| compound | symmetry | system | functional | remark | substitution energy E_sub [eV] |
|---|---|---|---|---|---|
| LaCuO3 | R-3c | Sc substituting for La, 1 in 8 | PET-OMat-S (machine-learned potential) | - | 1.33 |
| Zn3BeSe4 | I-42m | substitutional boron on the beryllium site (B_{Be}), 1 in 4 | r2SCAN | - | 3.92 |
| Ti4Zr | C2/m | substitutional scandium on the titanium site (Sc_{Ti}), 1 in 24 | TM | doubtful: it includes the strain energy of another functional's geometry | 0.24 |
| β-B3Si | - | substitutional vanadium on the silicon site (site 1 of 2), 1 in 8 | PBEsol | - | 2.90 |
| GaAu4La2Si3 | P-4m2 | substitutional germanium on the silicon site (Ge_{Si}) (4-fold site), 1 in 12 | r²SCAN+rVV10 | - | -0.05 |
| MgB4 (magnesium tetraboride) | Pnma | substitutional palladium on the magnesium site (Pd_{Mg}), 1 in 8 | PBEsol | doubtful | 1.88 |
| BeGePAs | I212121 | substitutional silicon on the phosphorus site (Si_{P}), 1 in 16 | r2SCAN | doubtful | 1.76 |
| C54 titanium disilicide | Fddd | substitutional lead on the titanium site (Pb_{Ti}), 1 in 12 | HSE06 | - | 6.27 |
| Bi3Sb3Se2Te7 | Cm | substitutional arsenic on the selenium site (As_{Se}) (next to 1 Bi and 2 Sb), 1 in 6 | PET-OMAD-S+D3(BJ) (machine-learned potential) | - | 0.69 |
| AgGaTe2 (silver gallium telluride) | R3m | substitutional antimony on the tellurium site (Sb_{Te}) (next to 1 Ag and 3 Ga), 1 in 14 | r2SCAN | - | 0.07 |
| Zr2Al4C5 | R-3m | substitutional ruthenium on the zirconium site (Ru_{Zr}), 1 in 8 | PBEsol | - | 4.00 |
| MnMg3O4 | Pmmm | substitutional fluorine on the oxygen site (F_{O}) (site 1 of 3), 1 in 16 | PBEsol | - | 2.06 |
| Al2MoWN4 | P3m1 | substitutional phosphorus on the nitrogen site (P_{N}) (next to 4 Al), 1 in 16 | PET-OMat-S+D3(BJ) (machine-learned potential) | - | 5.11 |
| TaWMo2C4 | P3m1 | N substituting for C (next to 3 Ta and 3 W), 1 in 16 | PBEsol | - | -1.90 |
| Al2Pd9Ti | P4/mmm | substitutional silver on the palladium site (Ag_{Pd}) (site 3 of 4), 1 in 36 | SevenNet-0 (machine-learned potential) | - | 0.61 |
| WRhPtNi | I-4m2 | Cu substituting for Pt, 1 in 8 | HSE06 | doubtful: it includes the strain energy of another functional's geometry | 1.34 |